Computed values

We ran HSE06 on a complex of a niobium substitutional on hafnium and hydrogen in an interstitial position in monoclinic hafnium oxide (P2₁/c, no. 14) (charge +1, spin 1/2, about C1 symmetry, nucleus: Nb with 7 O at 2.05 to 2.20 Å and 1 H at 2.33 Å, part of the defect and with the most spin) (remark: not checked against measurements) and found that its quadrupole coupling eQVzz/h of ⁹³Nb is -82.6 MHz and its field-gradient asymmetry η is 0.50. We ran DD-PBE0 on HSE06 geometries on a niobium substitutional on zirconium in baddeleyite (zirconia) (charge -1, spin 1, about C1 symmetry, nucleus: Nb with 7 O at 2.11 to 2.28 Å, part of the defect and with the most spin) (remark: not checked against measurements; the sign means little, as η is near 1) and found that its quadrupole coupling eQVzz/h of ⁹³Nb is 42.3 MHz.